r²SCAN+rVV10 run on PbAl3Ca8Ba4 (Cm, monoclinic) (remark: doubtful: it includes the strain energy of another functional's geometry) finished: enthalpy of mixing ΔH_mix from the Cmcm end members BaCa2Al and BaCa2Pb = 1.295 meV/atom